With HSE06 ΔSCF on r²SCAN+rVV10 geometries, we obtain for a surface Hf atom (bonded to 5 O and F, and to C of the adsorbate; 3.3 Å below the adsorbate-free surface's top heavy atom) beside intact adsorbed AlMe3 on amorphous HfO2 with a surface fluorine density of 6.7 nm⁻² (coverage 0.84 per nm²) (remark: its lab check passed, but had no case like this; one small patch, and a learned potential made the glass; the surface is metastable, as it has a lower form; less sure for a transition metal in a compound) a XPS chemical shift of Hf 4f7/2 from the substrate component of 0.83 eV.
Calculations on an ordered monolayer of the aminosilane C10H12F5NSi (O-H* + R-SiMe2(NMe2) → O-SiMe2R* + HNMe2, R = pentafluorophenyl) on α-Al2O3(0001) (hydroxylated, 15.3 μ-OH/nm²) (3.41 molecules per nm², 2 per cell) with optB88-vdW on rev-vdW-DF2 geometries (remark: this kind of calculation missed its lab check; such changes were mostly too negative; includes a rearrangement of the surface) yield a work function change upon coating (vacuum level shift, no band bending) of 2.82 eV.
With ωB97M-V/C-PCM//B3LYP-D4, we obtain for the scission of the Si-N bond of Si(NHSiH3)F2-NHSiH3 (a Si3N4 model cluster) by HF2⁻ in aqueous solution (3 further explicit waters, etchant at 1 mol/L, associative path) (remark: this method missed its lab check) a TS3 free energy referenced to the free reactants (Si-O bond making, 25 °C) of 29.0 kJ/mol, a Gibbs free energy change from the separated reactants to the fourth intermediate (an adduct) at 25 °C of 7.1 kJ/mol and a ΔG‡ of TS4 measured from the separated reactants at 25 °C (Si–N scission and H transfer) of 8.3 kJ/mol.
With r²SCAN+rVV10, we obtain for a vacuum-separated Hf0.5Zr0.5O2 (111) slab containing 6 cation planes and constructed from the non-centrosymmetric orthorhombic structure (space group Pca2_1) (polar axis c, Hf and Zr in alternate planes, with 1 × (OH⁻ added on the positive face and H⁺ added on the negative face), doped with 1 Sr for Hf and 1 O vacancy per 45 Å² cell, dopants in the outermost cation layer at the polarization's negative face) (remark: this method missed its lab check; includes a lasting rearrangement of the host; the doped film is only metastable with the dopants in the middle; includes a rearrangement of a face with the dopants in the middle) a segregation energy from the film center, negative if favorable of -2.459 eV per Sr.
With r²SCAN-D4/SMD//B3LYP-D4 with no outer waters, we obtain for the aqueous conversion of [Co(C6H15NO3)(H2O)2]²⁺ (distorted octahedral, quartet, ligand bound by 3 alcohol OH and 1 amine N, protonated at coordinated alcohol O ×3) to [Co(C6H15NO3)(H2O)5]²⁺ (octahedral, quartet, ligand bound by 1 alcohol O, protonated at alcohol O ×2 and amine N) (balanced by liquid water; ligand, in any protonation state: triethanolamine) (remark: not checked against measurements) a standard-state Gibbs free energy change (25 °C) of 26.6 kJ/mol.
Calculations on a Si atom (bonded to 1 H at 1.48 Å, 2 Si at 2.32 to 2.33 Å and 1 Ge at 2.38 Å; bonded to the added H; 1.6 Å into the Si0.75Ge0.25 from the Si0.75Ge0.25/SiO2 interface at the channel's upper face) at a Si vacancy with added 2 H (charge 0; 2.5 Å into the Si0.75Ge0.25 from the Si0.75Ge0.25/SiO2 interface at the channel's upper face) in a stack of Si0.75Ge0.25(001) channel strained to Si with HfO2/SiO2 as gate dielectric with PBEsol ΔSCF on HSE06 geometries (remark: atoms' shifts narrowly missed their lab check; one small model of the interface; the alloy is an ordered stand-in; the frozen core made Si's shifts 12% too large in test molecules) yield a Si 2p core-level shift relative to the mean binding energy inside defect-free Si0.75Ge0.25 of -0.19 eV, an initial-state term of the Si 2p XPS chemical shift, measured from the mean peak position within the Si0.75Ge0.25 layer of the defect-free model of -0.43 eV and a ΔEB(Si 2p), final-state component, referred to the average line inside the Si0.75Ge0.25 in the defect-free structure of 0.24 eV.
Calculations on the etch step F2(g) → F (on a further Ge and a further Ge) + F (on the site's own Ge), with the surface's Ge-Ge and Ge-F parted, and Ge-F formed (the first reaction of F2 near the Ge-Ge back bond of (*Ge)(*Si)GeF2; once the site has reacted with 1 F2) on Si0.5Ge0.5(100)-(2×1), with one F on each dimer atom (at a site with one Ge that starts bonded to F at 1.72, F at 1.78, Si at 2.40 and Ge at 2.43 Å, 1.22 nm² cell) with rev-vdW-DF2//r²SCAN+rVV10 (remark: not checked against measurements; one random arrangement of the alloy) yield a ΔE_ads prior to reaction (< 0 when bound) of -0.13 eV and a product energy minus the sum of the isolated reactant energies of -5.18 eV.
With PBEsol ΔSCF on r²SCAN+rVV10 geometries, we obtain for a surface W atom (bonded to 2 H and 10 W; level with the adsorbate-free surface's top heavy atom) beside reacted H2Se (split into Se (on W) and 2 × H (on W)) on bare W(110) (coverage 0.88 per nm²) (remark: its lab check passed, but had no case like this; other products may be lower) a W 4f7/2 binding energy (referenced to the Fermi level, calibrated to one measured line) of 31.27 eV and a XPS chemical shift of W 4f7/2 from the substrate component of -0.12 eV.
Calculations on Cl trapped at a vacancy of Al in Ta2AlC (P63/mmc) (Cl next to 3 Ta, including the vacancy's formation, Cl taken from Cl2 gas, removed Al referred to the pure element) with r²SCAN+rVV10 on rescaled r²SCAN geometries (remark: not checked against measurements) yield a heat of solution without zero-point correction of 2.54 eV and a solution energy E_sol with r²SCAN ZPE of 2.58 eV.
Calculations on a surface Zr atom (bonded to 6 O, and to I of the adsorbate; 1.7 Å below the adsorbate-free surface's top heavy atom) beside reacted HI (split into I (on Zr) and H (on O)) on hydroxylated monoclinic ZrO2(-111) surface (4.5 bridging OH/nm²) (coverage 0.75 per nm²) with r²SCAN on r²SCAN+rVV10 geometries (remark: other products may be lower) yield a Q_Bader of Zr (ground state) of 2.59 e and a Bader charge on core-ionised Zr, counting the hole's positive charge of 2.59 e.
With r²SCAN+rVV10//rev-vdW-DF2, we obtain for Hf(CH3OH)(MeCp)2(NH) adsorbed on Hf/N-terminated HfN(100) (remark: the same calculation in rev-vdW-DF2 missed its lab check; a pose with a barely broken bond is lower; some starts fell apart, so it may be short-lived) a formation energy with Hf(s), CH4(g), H2O(g), NH3(g) and H2(g) as reference species of 10.06 eV.
With DFT-PBEsol, we obtain for the band of the C-H stretch of CH2 bonded to C and N (the lower in wavenumber of 2 such; one mode per cell) at the reacting site after the step O-H* + SiMe3(NEt2) → O-SiMe2(NEt2)* + CH4 on low-cristobalite SiO2(101) (single-silanol coverage: 4.9 nm⁻²) (1.6 nm² cell) (remark: not checked against measurements; the product may have lower forms; rough, from few k-points) an IR intensity per cell summed over both in-plane directions of 9.9 km/mol.